Calculated properties

formula, symmetry, theory, result
HfTeSe₄, #12, r²SCAN+rVV10, E above hull 31 meV/atom; crystal binding energy relative to isolated atoms 4.09 eV atom⁻¹; calculated density 6.44 g/cm^3; formation energy with SOC -0.749 eV atom⁻¹
Sc₄SnTe₄, #12, r²SCAN+rVV10, plasma frequency 1.53 eV; rms Fermi velocity ⟨v_F²⟩^(1/2) 4.38 ×10⁵ m/s; ρ0 × λ 93.7 ×10⁻¹⁶ Ω m²; minimum plasma frequency 1.38 eV; largest principal plasma frequency 1.72 eV; resistivity–mean free path product along the best axis 76.8 ×10⁻¹⁶ Ω m²
K₂Ta₃Cl₉, #12, r²SCAN+rVV10, elastic tensor component C44 -0.1 GPa; elastic tensor component C55 9.4 GPa; elastic tensor component C66 6.3 GPa; elastic tensor component C15 2.6 GPa; elastic tensor component C25 -1.6 GPa; elastic tensor component C35 1.3 GPa
CaPt2GaAl, I-4m2, r2SCAN, volume per atom 18.8 Å^3/atom
TaNiIrAl, #216, r2SCAN, minimum Ni–Al interatomic distance 2.65 Å; minimum Ta–Ir interatomic distance 2.65 Å; minimum Ta–Ni interatomic distance 2.65 Å
Sr₂NiCu₃Ge₄, #115, r2SCAN, 3d-projected electron count per Ni site in the occupied bands 8.9; DOS-weighted average of E − EF over occupied Ni 3d states -1.81 eV; 3d-projected electron count per Cu site in the occupied bands 9.7; DOS-weighted average of E − EF over occupied Cu 3d states -3.43 eV; 4s-projected electron count per Ge site in the occupied bands 1.6; DOS-weighted average of E − EF over occupied Ge 4s states -8.58 eV
Sr₄In₃Si, #25, r2SCAN, elastic tensor component C44 17.3 GPa; elastic tensor component C55 26.6 GPa; elastic tensor component C66 32.0 GPa
CaYF₅, #15, r2SCAN, "valence-band hole effective mass at an angle of 22° to a 2.1 mₑ; hole effective mass at 13° from [101] 4.6 mₑ; m*h,b 8.8 mₑ"
CrNiB₃, #63, r2SCAN, volume per atom 7.8 Å^3/atom
Na₃Nd₂ErS₆, #12, r2SCAN, 5d-projected electron count per Nd site in the occupied bands 1.8; 5d-projected electron count per Er site in the occupied bands 1.8; 3p-projected electron count per S site in the occupied bands 4.9; occupied S 3p band center relative to the valence band maximum -1.39 eV
RbAtBr₂, #166, r²SCAN shifted to the HSE06 gap with spin–orbit coupling, n(E ⊥ c) at 589 nm 1.56; RI at 589 nm (along c) 2.21
CuAg3Au4, I4/mmm, r2SCAN, elastic tensor component C11 154 GPa; elastic tensor component C12 121 GPa; elastic tensor component C13 122 GPa; elastic tensor component C33 158 GPa; elastic tensor component C44 42.1 GPa; elastic tensor component C66 35.6 GPa
KUO(PO₄), #15, r²SCAN+U, minimum P–O interatomic distance 1.55 Å; minimum U–O interatomic distance 2.10 Å; minimum K–O interatomic distance 2.56 Å
La3Cu4, Cmcm, r2SCAN, CIELAB lightness 85; CIE a* -4; yellowness (b*) 12; chroma (C*ab) 13
Sc₃NbCo₈, #160, r2SCAN, average net Bader charge per Sc atom 1.48 e; average net Bader charge per Nb atom 0.89 e; average net Bader charge per Co atom -0.67 e
Mg2PdAu, Fm-3m, r2SCAN, imaginary part of the interband dielectric function at 0.5 eV 28; imaginary part of the interband dielectric function at 0.75 eV 29; imaginary part of the interband dielectric function at 1 eV 22; imaginary part of the interband dielectric function at 1.25 eV 8.5; imaginary part of the interband dielectric function at 1.5 eV 4.3; imaginary part of the interband dielectric function at 2 eV 5.8